Calculated properties

KCl, (110) film, about 11 Å thick by revPBE → electron affinity 0.53 eV
Sb6Se2Te7 (space group C2/m), sheet, 2 layers by r2SCAN+D3(BJ) → electron affinity 4.36 eV
SSeW, neutral Vac(W) in a sheet, 36-atom cell by PBE (remark: doubtful) → electron affinity 4.69 eV
tin oxide (SnO2), freestanding sheet by LDA → electron affinity 5.93 eV
SiO2 (space group C2221), (110) surface, 4.4 Å film by PBE → electron affinity 2.94 eV [experiment: SiO2 (amorphous): electron affinity = 0.9 eV (298 K)]
zirconium selenide (ZrSe2), freestanding sheet by PBE → electron affinity 5.12 eV
chalcopyrite ZnSiP2 (space group I-42d), (110) surface, 9.6 Å film by PBE → electron affinity 4.57 eV
rhombohedral AsGaInP (11-20) surface (space group R3m), 4.1 Å film by HSE06@PBE → electron affinity 3.34 eV